First-principles data

Ca₇Zr₈Sb(BO₃)₁₆ (space group P1̄, no. 2) / PBE0 / E_f: -2.97 eV per atom